Computed values

HSE06@PBE predicts that the (11-20) surface of MgHgBeS3 (space group P3m1) (3.9 Å film) has an electron affinity (EA) of 3.1 eV.

DFT (r2SCAN) predicts that the (100) surface of Cd2SnGeP4 (space group I-4) (5.8 Å film) has an electron affinity (EA) of 3.9 eV.